First-principles data

When PtNi2Al3 in Pmmm is calculated with MS-B86bl, the electronic density of states near the Fermi level (within about 0.4 eV) is 0.410 states/eV per atom.